* ZnInGaO4 [R3m], interstitial F, ordered model, charge -1, no free-carrier scattering, 1e20 defects/cm³: r2SCAN + T-matrix and Boltzmann transport (remark: this method missed its lab check on dopants that give free carriers; the defect's scattering is probably a little low; the real, disordered material conducts heat much less well) mean phonon-defect scattering rate τ⁻¹ at 1.5 THz from the force-constant perturbation VK alone 2.4 ns⁻¹, mean phonon-defect scattering rate τ⁻¹ at 2 THz from the force-constant perturbation VK alone 9.5 ns⁻¹
* beta-Ga2O3 [C2/m], Br on O's site, threefold (two octahedral Ga neighbors) O site, charge +1, no free-carrier scattering, 1e20 defects/cm³: r2SCAN + T-matrix and Boltzmann transport (remark: this method missed its lab check on dopants that give free carriers; the defect's scattering is probably a little low) mean phonon-defect scattering rate τ⁻¹ at 1.5 THz from the force-constant perturbation VK alone 2.0 ns⁻¹, mean phonon-defect scattering rate τ⁻¹ at 2 THz from the force-constant perturbation VK alone 13 ns⁻¹, mean phonon-defect scattering rate τ⁻¹ at 3 THz from the force-constant perturbation VK alone 58 ns⁻¹, mean phonon-defect scattering rate τ⁻¹ at 4 THz from the force-constant perturbation VK alone 76 ns⁻¹, mean phonon-defect scattering rate τ⁻¹ at 6 THz from the force-constant perturbation VK alone 84 ns⁻¹
* beta-Si3N4 [P63/m], interstitial Pt, neutral, 1e20 defects/cm³: PBEsol (partly with r2SCAN force constants) + T-matrix and Boltzmann transport (remark: the same calculation in r2SCAN missed its lab check; the change in the bonds probably reaches beyond the atoms calculated; this method makes the pure crystal's conductivity far too high) mean phonon-defect scattering rate τ⁻¹ at 2 THz from the force-constant perturbation VK alone 0.29 ns⁻¹, mean phonon-defect scattering rate τ⁻¹ at 3 THz from the force-constant perturbation VK alone 4.5 ns⁻¹, mean phonon-defect scattering rate τ⁻¹ at 4 THz from the force-constant perturbation VK alone 12 ns⁻¹, mean phonon-defect scattering rate τ⁻¹ at 6 THz from the force-constant perturbation VK alone 96 ns⁻¹, mean phonon-defect scattering rate τ⁻¹ at 8 THz from the force-constant perturbation VK alone 92 ns⁻¹, mean phonon-defect scattering rate τ⁻¹ at 12 THz from the force-constant perturbation VK alone 110 ns⁻¹
* rutile GeO2 [P42/mnm], interstitial Al, charge +3, no free-carrier scattering, 1e20 defects/cm³: r2SCAN + T-matrix and Boltzmann transport (remark: this method missed its lab check on dopants that give free carriers; the defect's scattering is probably a little low) mean phonon-defect scattering rate τ⁻¹ at 1.5 THz from the force-constant perturbation VK alone 4.6 ns⁻¹, mean phonon-defect scattering rate τ⁻¹ at 2 THz from the force-constant perturbation VK alone 17 ns⁻¹, mean phonon-defect scattering rate τ⁻¹ at 3 THz from the force-constant perturbation VK alone 100 ns⁻¹, mean phonon-defect scattering rate τ⁻¹ at 4 THz from the force-constant perturbation VK alone 290 ns⁻¹, mean phonon-defect scattering rate τ⁻¹ at 6 THz from the force-constant perturbation VK alone 160 ns⁻¹, mean phonon-defect scattering rate τ⁻¹ at 8 THz from the force-constant perturbation VK alone 160 ns⁻¹
* zinc telluride (ZnTe), Si on the Zn site, q = 0, Si displaced into an interstitial–vacancy-like geometry, n_def = 1 × 10²⁰ cm⁻³: r2SCAN + T-matrix and Boltzmann transport (remark: this method missed its lab check) mean phonon-defect scattering rate τ⁻¹ at 0.5 THz from the force-constant perturbation VK alone 0.19 ns⁻¹, mean phonon-defect scattering rate τ⁻¹ at 1 THz from the force-constant perturbation VK alone 6.7 ns⁻¹, mean phonon-defect scattering rate τ⁻¹ at 1.5 THz from the force-constant perturbation VK alone 55 ns⁻¹, mean phonon-defect scattering rate τ⁻¹ at 2 THz from the force-constant perturbation VK alone 58 ns⁻¹
* wurtzite beryllium oxide [P63mc], B in an interstitial position, net charge +3 per defect, number density 1 x 10^20/cm^3, scattering by free charge carriers excluded: PBEsol (partly with r2SCAN force constants) + T-matrix and Boltzmann transport (remark: the same calculation in r2SCAN missed its lab check on dopants that give free carriers; the defect's scattering is probably a little low) mean phonon-defect scattering rate τ⁻¹ at 3 THz from the force-constant perturbation VK alone 0.78 ns⁻¹, mean phonon-defect scattering rate τ⁻¹ at 4 THz from the force-constant perturbation VK alone 4.0 ns⁻¹, mean phonon-defect scattering rate τ⁻¹ at 6 THz from the force-constant perturbation VK alone 100 ns⁻¹, mean phonon-defect scattering rate τ⁻¹ at 8 THz from the force-constant perturbation VK alone 83 ns⁻¹, mean phonon-defect scattering rate τ⁻¹ at 12 THz from the force-constant perturbation VK alone 180 ns⁻¹, mean phonon-defect scattering rate τ⁻¹ at 16 THz from the force-constant perturbation VK alone 240 ns⁻¹
* cubic BAs [F-43m], interstitial P, charge +1, no free-carrier scattering, 1e20 defects/cm³: r2SCAN + T-matrix and Boltzmann transport (remark: this method missed its lab check on dopants that give free carriers) mean phonon-defect scattering rate τ⁻¹ at 1.5 THz from the force-constant perturbation VK alone 19 ns⁻¹, mean phonon-defect scattering rate τ⁻¹ at 2 THz from the force-constant perturbation VK alone 190 ns⁻¹, mean phonon-defect scattering rate τ⁻¹ at 3 THz from the force-constant perturbation VK alone 77 ns⁻¹, mean phonon-defect scattering rate τ⁻¹ at 4 THz from the force-constant perturbation VK alone 83 ns⁻¹, mean phonon-defect scattering rate τ⁻¹ at 6 THz from the force-constant perturbation VK alone 79 ns⁻¹, mean phonon-defect scattering rate τ⁻¹ at 8 THz from the force-constant perturbation VK alone 76 ns⁻¹
* zinc selenide (ZnSe), Ga on the Zn site, net charge +1 per defect, number density 1 x 10^20/cm^3, scattering by free charge carriers excluded: HSE06 (partly with r2SCAN force constants) + T-matrix and Boltzmann transport (remark: the same calculation in r2SCAN missed its lab check on dopants that give free carriers; the defect's scattering is probably a little low) mean phonon-defect scattering rate τ⁻¹ at 0.5 THz from the force-constant perturbation VK alone 0.0073 ns⁻¹, mean phonon-defect scattering rate τ⁻¹ at 1 THz from the force-constant perturbation VK alone 0.12 ns⁻¹, mean phonon-defect scattering rate τ⁻¹ at 1.5 THz from the force-constant perturbation VK alone 1.3 ns⁻¹, mean phonon-defect scattering rate τ⁻¹ at 2 THz from the force-constant perturbation VK alone 14 ns⁻¹, mean phonon-defect scattering rate τ⁻¹ at 3 THz from the force-constant perturbation VK alone 29 ns⁻¹
* monoclinic hafnium oxide, Cr on the Hf site, charge state -1, 3 unpaired electrons, free-carrier scattering neglected, defect concentration 1 × 10²⁰ cm⁻³: PBEsol (partly with r2SCAN force constants) + T-matrix and Boltzmann transport (remark: the same calculation in r2SCAN missed its lab check on dopants that give free carriers; the defect's scattering is probably a little low; leaves out scattering by the defect's spin or reorientation; the host's anharmonic force constants fit less well than usual) mean phonon-defect scattering rate τ⁻¹ at 1.5 THz from the force-constant perturbation VK alone 1.4 ns⁻¹, mean phonon-defect scattering rate τ⁻¹ at 2 THz from the force-constant perturbation VK alone 6.3 ns⁻¹, mean phonon-defect scattering rate τ⁻¹ at 3 THz from the force-constant perturbation VK alone 48 ns⁻¹, mean phonon-defect scattering rate τ⁻¹ at 4 THz from the force-constant perturbation VK alone 48 ns⁻¹, mean phonon-defect scattering rate τ⁻¹ at 6 THz from the force-constant perturbation VK alone 48 ns⁻¹, mean phonon-defect scattering rate τ⁻¹ at 8 THz from the force-constant perturbation VK alone 62 ns⁻¹
* zinc oxide (ZnO), Cu on the Zn site, charge state +1, 2 unpaired electrons, free-carrier scattering neglected, defect concentration 1 × 10²⁰ cm⁻³: HSE06 (partly with r2SCAN force constants) + T-matrix and Boltzmann transport (remark: the same calculation in r2SCAN missed its lab check on dopants that give free carriers; the defect's scattering is probably a little low; leaves out scattering by the defect's spin or reorientation; the change in the bonds probably reaches beyond the atoms calculated; from a small supercell, whose images affect the defect strongly; the longest shear waves are probably too slow) mean phonon-defect scattering rate τ⁻¹ at 0.5 THz from the force-constant perturbation VK alone 0.11 ns⁻¹, mean phonon-defect scattering rate τ⁻¹ at 1 THz from the force-constant perturbation VK alone 1.7 ns⁻¹
* diamond (carbon), substitutional Mo atom, off-centre Mo configuration, q = +2, n_def = 1 × 10^20 cm^-3, phonon–electron scattering omitted: r2SCAN + T-matrix and Boltzmann transport (remark: this method missed its lab check on dopants that give free carriers) mean phonon-defect scattering rate τ⁻¹ at 4 THz from the force-constant perturbation VK alone 0.47 ns⁻¹, mean phonon-defect scattering rate τ⁻¹ at 6 THz from the force-constant perturbation VK alone 2.6 ns⁻¹, mean phonon-defect scattering rate τ⁻¹ at 8 THz from the force-constant perturbation VK alone 9.2 ns⁻¹, mean phonon-defect scattering rate τ⁻¹ at 12 THz from the force-constant perturbation VK alone 91 ns⁻¹, mean phonon-defect scattering rate τ⁻¹ at 16 THz from the force-constant perturbation VK alone 190 ns⁻¹, mean phonon-defect scattering rate τ⁻¹ at 24 THz from the force-constant perturbation VK alone 170 ns⁻¹
* indium arsenide (InAs), Bi on the As site, neutral defects at 1e20 cm⁻³: r2SCAN + T-matrix and Boltzmann transport (remark: this method missed its lab check; the host's gap nearly or wholly closes in this functional) mean phonon-defect scattering rate τ⁻¹ at 0.5 THz from the force-constant perturbation VK alone 0.017 ns⁻¹, mean phonon-defect scattering rate τ⁻¹ at 1 THz from the force-constant perturbation VK alone 0.83 ns⁻¹, mean phonon-defect scattering rate τ⁻¹ at 1.5 THz from the force-constant perturbation VK alone 42 ns⁻¹, mean phonon-defect scattering rate τ⁻¹ at 2 THz from the force-constant perturbation VK alone 21 ns⁻¹
* 3C-silicon carbide [F-43m], Co in an interstitial position, charge state +1, 2 unpaired electrons, free-carrier scattering neglected, defect concentration 1 × 10²⁰ cm⁻³: HSE06 (partly with r2SCAN force constants) + T-matrix and Boltzmann transport (remark: the same calculation in r2SCAN missed its lab check on dopants that give free carriers; the defect's scattering is probably a little low; leaves out scattering by the defect's spin or reorientation; from a small supercell, whose images affect the defect strongly) mean phonon-defect scattering rate τ⁻¹ at 2 THz from the force-constant perturbation VK alone 0.13 ns⁻¹, mean phonon-defect scattering rate τ⁻¹ at 3 THz from the force-constant perturbation VK alone 0.75 ns⁻¹, mean phonon-defect scattering rate τ⁻¹ at 4 THz from the force-constant perturbation VK alone 3.0 ns⁻¹, mean phonon-defect scattering rate τ⁻¹ at 6 THz from the force-constant perturbation VK alone 31 ns⁻¹, mean phonon-defect scattering rate τ⁻¹ at 8 THz from the force-constant perturbation VK alone 100 ns⁻¹, mean phonon-defect scattering rate τ⁻¹ at 12 THz from the force-constant perturbation VK alone 99 ns⁻¹
* gallium antimonide (GaSb), H in an interstitial position, net charge +1 per defect, number density 1 x 10^20/cm^3, scattering by free charge carriers excluded: r2SCAN + T-matrix and Boltzmann transport (remark: this method missed its lab check on dopants that give free carriers; the defect's scattering is probably a little low; rough, as an atom is too loosely held to be harmonic) mean phonon-defect scattering rate τ⁻¹ at 0.5 THz from the force-constant perturbation VK alone 0.031 ns⁻¹, mean phonon-defect scattering rate τ⁻¹ at 1 THz from the force-constant perturbation VK alone 0.86 ns⁻¹, mean phonon-defect scattering rate τ⁻¹ at 1.5 THz from the force-constant perturbation VK alone 37 ns⁻¹, mean phonon-defect scattering rate τ⁻¹ at 2 THz from the force-constant perturbation VK alone 21 ns⁻¹, mean phonon-defect scattering rate τ⁻¹ at 3 THz from the force-constant perturbation VK alone 2.2 ns⁻¹
* c-indium oxide, Zn on the In site, site In (C2), neutral defect, 1 unpaired electron, N_def = 1×10²⁰/cm³: PBEsol (partly with r2SCAN force constants) + T-matrix and Boltzmann transport (remark: the same calculation in r2SCAN missed its lab check; leaves out scattering by the defect's spin or reorientation; the change in the bonds probably reaches beyond the atoms calculated; sensitive to a small gap between the defect's levels) mean phonon-defect scattering rate τ⁻¹ at 0.5 THz from the force-constant perturbation VK alone 0.036 ns⁻¹, mean phonon-defect scattering rate τ⁻¹ at 1 THz from the force-constant perturbation VK alone 0.52 ns⁻¹, mean phonon-defect scattering rate τ⁻¹ at 1.5 THz from the force-constant perturbation VK alone 2.6 ns⁻¹, mean phonon-defect scattering rate τ⁻¹ at 2 THz from the force-constant perturbation VK alone 9.2 ns⁻¹, mean phonon-defect scattering rate τ⁻¹ at 3 THz from the force-constant perturbation VK alone 51 ns⁻¹, mean phonon-defect scattering rate τ⁻¹ at 4 THz from the force-constant perturbation VK alone 49 ns⁻¹